Calculations on a neutral Be interstitial in BeCu2I4 [I-42m] (35-atom cell) with PBEsol yield a calculated largest eigenvalue gap in the neighborhood of the Fermi level of 2.061 eV and a calculated HOMO-LUMO gap of 2.061 eV. Calculations on the Gd2OS2(110) surface [P21/c] (10.6 Å film) with r2SCAN yield an E_vac − E_CBM of 2.6 eV.